| formula | system | theory | remark | infrared intensity (per cell, summed over both in-plane directions) [km/mol] |
|---|---|---|---|---|
| OH-terminated α-cristobalite SiO₂(101) with 4.9 single Si-OH groups per nm² | band of the Si-O stretch of OH bonded to Si and Zn (one mode per cell) at the reacting site before the step Zn-O-H* + Hf(NMe2)4 → Zn-O-Hf(NMe2)3* + HNMe2 (earlier: ZnMe2 binds at O-H and loses Me as CH4, then H2O replaces the grafted group's Me with OH, releasing CH4), 1.6 nm² cell | PBEsol | not checked against measurements; rough, from few k-points | 170 |